Calculated properties

BiPdF6 (Fm-3m)
functional: DFT (r2SCAN)
average palladium spin moment with its induced spin polarisation included: 1 Bohr magnetons

Cr2O7Sr2 (C2/m)
functional: r2SCAN+U
average chromium spin moment with its induced spin polarisation included: 1 Bohr magnetons

ScTiSb (P4/nmm)
functional: DFT (r2SCAN)
average titanium spin moment with its induced spin polarisation included: 0.95 Bohr magnetons

MoPt9Sn2 (P4/mmm)
functional: DFT (r2SCAN)
average molybdenum spin moment with its induced spin polarisation included: 1.49 Bohr magnetons

Cs2IrNiO6 (P-3m1)
functional: DFT (r2SCAN)
average iridium spin moment with its induced spin polarisation included: 2.95 Bohr magnetons

Ra2MnThO6 (Fm-3m)
functional: r2SCAN+U
average manganese spin moment with its induced spin polarisation included: 3 Bohr magnetons

BaF5W (C2/c)
functional: r2SCAN+U
average tungsten spin moment with its induced spin polarisation included: 3 Bohr magnetons

AgHfO7Si2 (C2)
functional: DFT (r2SCAN)
average silver spin moment with its induced spin polarisation included: 1 Bohr magnetons

Cu2IrO6Zn (P1)
functional: DFT (r2SCAN)
average iridium spin moment with its induced spin polarisation included: 2.08 Bohr magnetons

B4O7V (Cmcm)
functional: r2SCAN+U
average vanadium spin moment with its induced spin polarisation included: 3 Bohr magnetons

breathing pyrochlore Cr4InLiO8
functional: r2SCAN+U
average chromium spin moment with its induced spin polarisation included: 3 Bohr magnetons

Br4Cl2MoTl2 (C2/m)
functional: r2SCAN+U+rVV10
average molybdenum spin moment with its induced spin polarisation included: 2 Bohr magnetons

B2GdLi3O6 (P21/c)
functional: DFT (r2SCAN)
average gadolinium spin moment with its induced spin polarisation included: 7 Bohr magnetons

Ni2O8Pt3 (C2/m)
functional: r2SCAN+U
average nickel spin moment with its induced spin polarisation included: 2 Bohr magnetons

AsMg2MnO6 (P1)
functional: r2SCAN+U
average manganese spin moment with its induced spin polarisation included: 4 Bohr magnetons

CaAg(CO3)2 (C2/c)
functional: DFT (r2SCAN)
average silver spin moment with its induced spin polarisation included: 0.90 Bohr magnetons